First-principles data

Eu2NiPdZn2Al4 (space group Amm2)
functional: PBEsol+U
remark: doubtful: it includes the strain energy of another functional's geometry
mixing enthalpy with respect to I4mm EuNiZnAl2 and I4mm EuPdZnAl2: -0.003 meV atom⁻¹